Calculations on vacancy-ordered double perovskite rubidium hexabromopalladate(IV) with PET-OMat-S+D3(BJ) (machine-learned potential) yield an isotropic shear modulus μ (Hill approximation) of 8.22 GPa, a Young's modulus (Voigt–Reuss–Hill average) of 21.29 GPa and a Poisson's ratio (Hill) of 0.295. With r2SCAN+D4, we obtain for C8H10N14O4 (P-1) (-1% biaxial strain in the (001) plane) (remark: doubtful) a conduction-band effective mass of 4.89 mₑ. Calculations on CaTl2Bi2 (P63/mmc) with DFT-LDA (remark: doubtful: it includes the strain energy of another functional's geometry) yield a formation enthalpy of -0.2 eV atom⁻¹. With LAK, we obtain for Pd2Cu2Sn (C2/m) (remark: doubtful: it includes the strain energy of another functional's geometry) a formation enthalpy of -0.2 eV atom⁻¹. Calculations on Ti2WAl (P4/mmm) with optPBE-vdW yield a θ_D from the mean sound velocity of 390.4 K. Calculations on Xe (xenon) (Fmmm) with HSEsol (remark: doubtful: it includes the strain energy of another functional's geometry) yield an energy relative to hcp of 3.78 meV/atom. Calculations on La4GeZrO10 (Amm2) (on the lattice of La4HfZrO10) with r²SCAN yield an optical transition energy (median) of 8.586 eV. Calculations on Pt3RhCo6 (P3m1) with HSEsol yield a density of states N(E) averaged over approximately E_F ± 0.2 eV of 0.394 states/eV per atom, a spin polarisation near the Fermi level of -26.10 % and a highest spin moment of any atom of 2.241 μ_B.